DFT results

Calculations on N on O's site next to interstitial H in cubic Y2O3 (space group Ia-3) (charge 0, C1 symmetry, local vibrational mode: the 3rd highest of 3, a bend or wag of H across its bond to N) with r2SCAN yield a Δω_harm (¹⁴N → ¹⁵N at the defect N) of -1.0 cm^-1.

With r2SCAN, we obtain for Se on P's site next to interstitial H in zinc-blende InP (space group F-43m) (charge 0, C3v symmetry, local vibrational mode: the 2nd highest of 2 found about its light atoms, a bend or wag of H across its bond to In, 2-fold degenerate) a change in harmonic wavenumber upon deuteration at the defect's H site of -194.8 cm^-1 and a ratio of harmonic wavenumbers before and after replacing the H atom in the defect with deuterium of 1.384.

With r2SCAN, we obtain for Ga on As's site next to N on As's site in zinc-blende GaAs (space group F-43m) (charge 0, Cs symmetry, local vibrational mode: the 3rd highest of 3) (remark: the ground state's spin is unsure; a nearby empty level may soften the modes too much; another spin is lower in r2SCAN) a Δω_harm (¹⁴N → ¹⁵N at the defect N) of -14.3 cm^-1.

With r2SCAN, we obtain for the Ca_Ga-P_N complex in GaN (charge 0, C3v symmetry, local vibrational mode: the 2nd highest of 2, mainly a stretch of Ca-P, in a phonon gap) (remark: its lab check passed, but had no case like this) an isotope shift of the harmonic wavenumber (⁴⁴Ca in place of ⁴⁰Ca at a Ca 2.59 Å from the defect's P) of -3.9 cm-1.